Simulation summary

formula & symmetry & case & theory & remark & result \\
\hline
amorphous 2:1:3 indium-gallium-zinc oxide & - & Ga atom (bonded to 5 O; 3.29 Å from the defect) at two interstitial H from a split H2 (charge 0; as one H on metal and a hydroxyl; the metals nearest to either H are Zn at 1.7 Å, Zn at 1.8 Å, Zn at 2.2 Å, In at 2.6 Å and In at 2.8 Å) & r²SCAN & such values missed their lab check; a learned potential made the glass & quadrupole interaction constant C_Q of the ⁷¹Ga nucleus -9.8 MHz; asymmetry parameter of the nuclear quadrupole interaction 0.63 \\
MoP & P-6m2 & freestanding (11-20) thin film (t = 1.13 nm), 7 atomic layers thick, top surface covered by an ordered hydrogen overlayer at 5.6 atoms nm⁻² & PBEsol on rescaled r2SCAN geometries & this method missed its lab check on elements' work functions & work function Φ averaged over both faces 4.76 eV \\
MgO & - & titanium on the magnesium site neighboring boron on the magnesium site (TiMg–BMg), charge 0, spin 3/2, about C1 symmetry, nucleus: Ti with 6 O at 2.08 to 2.26 Å, part of the defect and with the most spin & PBEsol on HSE06 geometries & transition-metal guests' couplings missed their lab check; a state with opposed spins is lower; the ground state is unsure; the orbital term is left out, and may be large & ⁴⁷Ti anisotropic hyperfine coupling b (A∥ = a + 2b) -4.59 MHz \\
PtAl$_{2}$ & Fm-3m & freestanding (100) thin film (t = 0.49 nm), 3 atomic layers thick, Al-terminated top and bottom, current in the [001] direction at 300 K & r²SCAN & not checked against measurements & conductance per unit width in the ballistic limit (Fermi energy shifted by -0.2 eV) 4.65 G₀/nm; conductance per unit width in the ballistic limit (Fermi energy shifted by -0.1 eV) 4.66 G₀/nm; conductance per unit width in the ballistic limit (Fermi energy shifted by +0.1 eV) 4.47 G₀/nm; conductance per unit width in the ballistic limit (Fermi energy shifted by +0.2 eV) 4.32 G₀/nm \\
the reaction SiBrCH3* → SiCH3* + Br* on Mo(110) & - & - & r2SCAN+rVV10//rev-vdW-DF2 & not checked against measurements & surface reaction energy ΔE, each adsorbate in its own cell -1.95 eV \\
HCl/a-InGaZnO$_{4}$ (coverage 3.4 nm⁻², clean starting surface) & - & removal of one surface atom as H2O(g), cell area 1.16 nm² & rev-vdW-DF2//r2SCAN+rVV10 & not checked against measurements; a rebuilt layer, which a real surface needn't reach; an upper bound; one patch of a glass that a learned potential made & lowest removal energy found among the sites, with any ligands supplied by the surface 1.69 eV \\
Al(CH$_{3}$)$_{2}$Cl/Rh(100) & - & - & detailed balance with unit sticking on rev-vdW-DF2 & this method missed its lab check on binding energies; some starts fell apart, so it may be short-lived & log10 of the rate constant for desorption in s⁻¹ at 200 °C -5.2; log10 of the rate constant for desorption in s⁻¹ at 300 °C -1.2; log10 of the rate constant for desorption in s⁻¹ at 400 °C 1.6 \\
amorphous ternary oxide containing gallium and zinc in a mole ratio of 1 to 2 & - & O atom (bonded to 1 Ga and 2 Zn; 2.66 Å from the defect) at interstitial H (charge -1; as H on metal; nearest metals Ga at 1.6 Å, Zn at 1.7 Å, Zn at 2.8 Å, Ga at 3.1 Å and Zn at 3.4 Å) & r²SCAN & not checked against measurements; a learned potential made the glass; usually not the lowest form at this charge; includes a lasting rearrangement of the glass; without the cell's charged background, about 0.2 eV higher per unit of positive charge; with the core hole its sign may differ & O 1s binding energy shift without final-state effects, relative to the O average in the defect-free film -0.67 eV; initial-state O 1s core-level shift (CLS) from the same atom's binding energy in the pristine structure -0.36 eV \\
amorphous ternary oxide containing indium and gallium in a mole ratio of 2 to 1 & - & O atom (bonded to 2 In and 2 Ga at 2.03 to 2.25 Å), quenched sample no. 4, free of defects & HSE06 on r2SCAN geometries & such values missed their lab check; a learned potential made the glass; the sign means little, as η is near 1 & ¹⁷O C_Q -1.11 MHz \\
clean Cu(111) & - & reaction H2O → OH* + H* (dissociative adsorption), surface supercell of 0.88 nm² & transition-state theory on RPBE//r2SCAN+rVV10 & r2SCAN+rVV10 missed its lab check on barriers & decadic logarithm of the rate per available site in 1/s, from the gas phase over the barrier, at 1 Torr and 100 °C -15.3; decadic logarithm of the rate per available site in 1/s, from the gas phase over the barrier, at 1 Torr and 200 °C -11.4; decadic logarithm of the rate per available site in 1/s, from the gas phase over the barrier, at 1 Torr and 300 °C -8.8; decadic logarithm of the rate per available site in 1/s, from the gas phase over the barrier, at 1 Torr and 400 °C -7.0 \\
a-SiO$_{2}$ surface model carrying 1.4 free OH per square nanometre & - & recoil ejection of Si from the surface, PKA: Si with 4 Si–O bonds to the surface, depth from topmost atom: 1.27 Å, E$_{PKA}$ = 23.43 eV, direction: outward normal, cell: 1.45 nm², temperature: 0 K, one trajectory & r2SCAN molecular dynamics & a learned potential made the glass & potential energy gained by the system at time 43.38 fs 18.37 eV; potential energy gained by the system at time 55.38 fs 18.82 eV; potential energy gained by the system at time 71.88 fs 19.07 eV; potential energy gained by the system at time 88.38 fs 19.41 eV \\
initially clean amorphous HfO$_{2}$ in which O is replaced by 2 F, 10.0 per square nanometre & - & recoil ejection of HfF from the surface, E$_{kick}$ = 18.36 eV away from the surface along its normal, on HfF as a whole incl. bridging ligands, single run, 3 Hf-O, 2 Hf-F and 1 F-Hf anchoring bonds, Hf 3.39 Å below the topmost atom, 1.19 nm² cell, 0 K & r2SCAN molecular dynamics & may be off, as the trajectory didn't conserve energy well; a learned potential made the glass & polar ejection angle θ of HfF$_{3}$O at the moment of escape 13 °; E$_{∥}$ of HfF$_{3}$O as it clears the surface 0.13 eV; internal kinetic energy of HfF$_{3}$O at the moment of escape 1.52 eV; slab kinetic energy at the moment of HfF$_{3}$O escape 2.42 eV; maximum displacement magnitude among slab atoms when the HfF$_{3}$O has just cleared the surface 2.68 Å \\
RuSi & Pm-3m & vacancy-assisted scandium migration, replacing ruthenium, with a ruthenium-site vacancy as its partner & optB86b-vdW on r2SCAN geometries & not checked against measurements; may not be converged with the cell's size & solute–vacancy binding energy (positive = attractive) 0.39 eV \\
interstitial O beneath the TiN(100) surface & - & weakest-bound O at 5.6 atoms/nm² (4/cell), most stable subsurface site at depth ≤ 2.15 Å, others still adsorbed & RPBE on rescaled rev-vdW-DF2 geometries & the same calculation in rev-vdW-DF2 missed its lab check on pure metals; a host atom moved far off its site; reference state: metastable, as a structure with a displaced host atom lies lower & relative energy vs. surface O 2.57 eV \\
bilayer of GaSe-type GaInS2 (S-In-Ga-S from the bottom) on GaSe midway between AbbA BccB and AbbA CaaC stacking & - & stacking listed bottom to top, anions in uppercase, layers strained to a common in-plane lattice constant & optB86b-vdW & not checked against measurements & potential step (top vacuum minus bottom vacuum) 247.9 mV \\
Ia-3 In$_{2}$O$_{3}$ with 4.8×10²⁰ Sc atoms/cm³ occupying 1.56% of the In positions & - & neutral dopant in a periodic supercell, site coordinated by 6 O, undoped r2SCAN lattice parameters, site symmetry 2, without SOC & TASK on r2SCAN geometries & not checked against measurements; another form is close in energy, and other methods may prefer it & shift of the valence band maximum on doping, referenced to the host atomic cores -0.001 eV; band-unfolding weight of the VBM state 98 %; percentage contribution of scandium to the valence band maximum (VBM) 0.0 %; ΔE$_{CBM}$ (doped minus undoped, host cores aligned) 0.046 eV; retained spectral weight at the conduction band minimum (CBM) 99 %; scandium character of the conduction band edge 0.2 % \\
4H-SiC & - & ruthenium in an interstitial position ($\mathrm{Ru_{i}}$), total magnetization (μB): 1 for q = -1, 0 for q = -2 & DD-r2SCAN & the carrier changes its orbital on the way; such barriers missed their lab check, and real ones can be far lower & classical barrier to electron trapping by the defect in charge state -1, from configuration-coordinate curves 0.08 eV; Marcus-theory energy barrier to electron capture, initial charge -1 0.04 eV; Marcus barrier for valence-band hole capture by the -2 charge state 1.89 eV \\
V_O–2H complex near the interface of a-Al$_{2}$O$_{3}$ on a-SiO$_{2}$ & - & in the amorphous Al$_{2}$O$_{3}$, 2.6 Å away from interface 1 & r²SCAN & one site in one model; a metastable level in HSE06; the passivant doesn't stay bonded at the defect; the same calculation in HSE06 missed its lab check & thermodynamic transition level ε(+1/0) relative to the valence band maximum of amorphous Al$_{2}$O$_{3}$ 0.96 eV \\
β-Ga2O3 & C2/m & S on O's site next to a vacancy of O, in its lowest form at each charge & DD-r2SCAN & not checked against measurements & minimum principal component of the elastic dipole tensor for q = 0 (positive = expansive) 1.9 eV; second-largest principal component of the elastic dipole tensor for charge state 0 (positive if the defect expands the lattice) 8.1 eV; largest principal value of the elastic dipole tensor in charge state 0 (positive for lattice expansion) 15.8 eV \\
oxidative reaction between the HO$_{2}$⁻ ion and the Si–H bond of Si(SiH$_{3}$)$_{3}$–H (a molecular model of silicon) in aqueous medium & - & reactants plus 2 explicit H2O, etchant conc. 1 M, multistep oxidative route & LC-ωPBE-D3(BJ)/SMD//B3LYP-D4 & this method missed its lab check & ΔG of the reactant complex vs. separated reactants (25 °C) 34.4 kJ/mol; Gibbs free energy of the first transition state (Si-O bond formation) relative to the separated reactants at 25 °C 42.2 kJ/mol; ΔG(INT) vs. separated reactants (adduct, 25 °C) 42.3 kJ/mol; G(TS2) − G(separated reactants) for H–O bond making, Si–H and O–O bond breaking and H transfer at 25 °C 127.2 kJ/mol; relative Gibbs energy of the post-reaction complex (25 °C, separated reactants as zero) -403.1 kJ/mol \\
Pd2Si & P-62m & Ru migration by the vacancy mechanism, on Pd's site, paired with a vacancy of Pd & r²SCAN & this method missed its lab check & activation energy of diffusion at a fixed vacancy concentration 1.31 eV \\
a bilayer of ZrSSe (Se-Zr-S from the bottom) on SnSe2 in AbC BaC stacking & - & sites lettered from the bottom, anions in capitals, strained to a common lattice & HSE06-D3(BJ) on r2SCAN+rVV10 geometries & not checked against measurements; sensitive to the layer spacing, which this method didn't relax & total energy relative to the AbC AcB stacking -16.96 meV per unit cell \\
hydroxyl-terminated α-Al$_{2}$O$_{3}$(0001) at a bridging OH coverage of 15.3 nm⁻² & - & surface O atom (bonded to H and 2 Al, and to Zr of the adsorbate; donating 2 H bonds to O; level with the adsorbate-free surface's top heavy atom; one of 3 alike) beside intact adsorbed Zr(OMe)4, 0.73 nm⁻² coverage & r2SCAN+rVV10 & - & bond distance R(O–H) 0.98 Å; smallest bonded O–Al distance 1.86 Å; maximum bond distance r$_{max}$(O–Al) 1.98 Å; interatomic distance of the O-Zr bond (substrate to adsorbate) 2.43 Å; minimum hydrogen–acceptor distance in hydrogen bonds donated to oxygen 2.07 Å \\
ZnSe & F-43m & [110] tensile deformation with full transverse and shear relaxation & PBEsol & not checked against measurements & engineering tensile strain at peak stress 25 % \\
a single Si adatom on bare TaC(100) & - & - & transition-state theory on r2SCAN+rVV10 & this method missed its lab check on barriers & hopping rate per path in the easiest direction at 25 °C 20 s⁻¹; hopping rate per path in the easiest direction at 100 °C 3300 s⁻¹; hopping rate per path in the easiest direction at 250 °C 1.2e+06 s⁻¹; hopping rate per path in the easiest direction at 400 °C 3e+07 s⁻¹ \\
Si$_{3}$N$_{4}$(0001) (β phase, OH: 6.0 nm⁻², NH: 6.0 nm⁻²) & - & C atom (bonded to H, O and 2 C) of intact adsorbed AlMe2(OiPr), 0.67 nm⁻² coverage & r2SCAN on r2SCAN+rVV10 geometries & the surface is metastable, as it has a lower form & ground-state partial charge on C from Bader analysis 0.47 e; Q$_{Bader}$ of C (final state, incl. core-hole charge) -0.58 e; core-hole-induced increase in the adsorbate's Bader electron count (overestimates CT) 0.09 \\
amorphous In-Ga-Zn oxide (In:Ga:Zn = 1:4:1) & - & Ga atom (bonded to 4 O; to 5 O without the defect; 2.79 Å from the defect) at interstitial H (charge -1; as a hydroxyl; nearest metals Ga at 2.2 Å, Ga at 2.7 Å, Ga at 2.7 Å, Ga at 2.8 Å and In at 3.0 Å) & HSE06 on r2SCAN geometries & such values missed their lab check; a learned potential made the glass; metals trap two of the electrons, and in HSE06 such forms are almost never as stable as charge +1; includes a lasting rearrangement of the glass & quadrupole interaction constant C_Q of the ⁷¹Ga nucleus 28.8 MHz \\
reaction Al(CH3CH(CH2)CH3)(hfac)* → Al(hfac)* + CH3CH(CH2)CH3* on Al/Cu-terminated η2-CuAl(001) (axes b < c < a) & - & hfac: hexafluoroacetylacetonate & harmonic transition-state theory on RPBE//rev-vdW-DF2 & - & log10 of the forward rate constant in s⁻¹ at 200 °C -7.0; log10 of the forward rate constant in s⁻¹ at 300 °C -3.5; log10 of the forward rate constant in s⁻¹ at 400 °C -1.0; log10(k$_{rev}$/s⁻¹) at 300 °C, per site at unit coverages 1.5 \\
Al(C$_{2}$H$_{5}$)$_{3}$ adsorbed on Al-terminated θ-CuAl$_{2}$(001) precovered with 2.2 hfac per nm² & - & 1.83 nm² cell, hfac: hexafluoroacetylacetonate & rev-vdW-DF2 & this method missed its lab check on clean surfaces; the layer rearranges into a lower form than its reference; the search may have missed a lower arrangement of the layer; the clean surface's cell may differ in width; it binds differently on the clean surface & adsorption energy relative to that on the clean surface (positive = destabilized) 0.53 eV \\
clean Ir(111) & - & ordered monolayer of the carboxylic acid C13H23F3O2 (R-COOH → RCOO* + ½ H2, R = 12,12,12-trifluorododecyl), Γ = 4.49 molecules nm⁻², 2/cell & rev-vdW-DF2 & not checked against measurements; a thicker slab probably binds a little more strongly & ΔE$_{rxn}$ per molecule (vs uncoated surface + gas, negative if favourable) -1.76 eV; reaction energy per unit area relative to the uncoated surface and gas-phase molecules (negative = favorable) -7.9 eV/nm² \\
reaction Sc(N(CH3)2)3* + H* → Sc(N(CH3)2)2* + HN(CH3)2* on Sc/Si-terminated ScSi(010) (axes c < a < b) & - & - & r2SCAN+rVV10//rev-vdW-DF2 & this method puts whole depositions too far uphill & surface reaction energy ΔE, each adsorbate in its own cell 1.17 eV \\
zinc-blende Si$_{0.5}$Ge$_{0.5}$ & F-43m & germanium vacancy neighboring phosphorus on the germanium site (VGe–PGe), ordered alloy, total magnetic moment 0 μB for q = +1 and 1 μB for q = 0, metastable configuration for q = 0 & HISS & the same atoms are lower as another defect; from an extrapolated curve; such barriers missed their lab check, and real ones can be far lower & classical barrier to electron trapping by the defect in charge state +1, from configuration-coordinate curves 1.45 eV \\